Task: estimate the r2SCAN result for Ta2Ir2RbCsO12 (Imm2, No. 44).
Answer: net magnetic moment 0.00 μB/atom

Task: estimate the r2SCAN result for ZnAg2SiTe4 (I-42m, No. 121).
Answer: net magnetic moment 0.00 μB/atom

Q: What does r2SCAN give for Cu3AgBe2 (Imm2)?
A: The net magnetic moment is 0.00 μB/atom.

Q: What does PBEsol give for PdBe3Al2 intermetallic (P63/mmc, No. 194)?
A: The net magnetic moment is 0.00 μB/atom.